Simulation summary

orthorhombic AlGa2As3(100) [Imm2, #44], 8.1 Å slab; HSE06@PBE; valence band maximum below the vacuum level 5.5 eV
rhombohedral CoFeSc2O6 [R3, #146]; PET-OMat-S (machine-learned potential); Voigt–Reuss–Hill shear modulus 82.87 GPa; E_VRH 214.8 GPa; elastic stiffness c11 294.2 GPa; elastic stiffness c12 149.4 GPa; elastic stiffness c13 111.8 GPa; elastic stiffness c33 257.6 GPa
monoclinic Hg3Cd2Se2Te3 [Cm, #8]; r2SCAN meta-GGA; heat of formation -0.4 eV/atom
orthorhombic TiSi(010) [Cmmm, #65], 4.1 Å slab; PW91 (remark: doubtful: it includes the strain energy of another functional's geometry); surface energy σ 1.0 J m⁻²
tetragonal Al5Cu2Ni3(110) [P4/mmm, #123], 6.2 Å slab; GGA-PBE; DOS within ~0.2 eV of E_F 0.482 states/eV per atom
rhombohedral ordered In0.4Al0.6As(11-20) [R3m, #160], 8.3 Å slab; GGA-PBEsol; valence band maximum below the vacuum level 5.2 eV
trigonal Al2CS [P3m1, #156]; r2SCAN meta-GGA; m_e* 0.40 m₀
orthorhombic V2TiHfO8 [Immm, #71]; DFT-LDA; DOS within ~0.4 eV of E_F 0.459 states/eV per atom; spin polarisation near the Fermi level 87.18 %; maximum spin magnetic moment on a single atom 0.910 μB
Al3InBP5 [Cm]; r2SCAN meta-GGA; m_e* 0.43 m₀
rhombohedral ordered In0.5Ga0.5N(11-20) [R3m, #160], 10.2 Å slab; GGA-PBEsol; electron affinity (EA) 4.7 eV
HfZrCN [Pmn21], (100) surface, 4.8 Å film; r2SCAN+D3(BJ); DOS within ~0.2 eV of E_F 0.550 states/eV per atom
tetragonal YSe [I4/mmm, #139], -2% biaxial strain in the (001) plane; DFT-LDA; DOS within ~0.4 eV of E_F 0.469 states/eV per atom